First-principles data

crystal  functional  remark  result
Pt/Rh(100), single adatom at a close-packed step  DFT-PBEsol  -  nearest-neighbor Rh distance at the step foot 2.57 Å; net Bader charge at the bottom of the step -0.26 e; unsigned Hirshfeld atomic spin moment at the foot of the step 0.00 μ_B
W adatom on pseudomorphic 2 ML Rh/Ir(111)  DFT-PBEsol  the added element's arrangement is assumed  shortest distance to an Rh atom at the most stable adsorption site 2.28 Å; z$_{ad}$ − z$_{top}$(clean) at the lowest-energy site 1.61 Å; Bader charge in the most favourable adsorption site 0.75 e; adatom local spin magnetic moment, magnitude, by Hirshfeld analysis at the energetically most favourable site 0.00 μ_B; energy of the hcp hollow relative to the fcc hollow -0.174 eV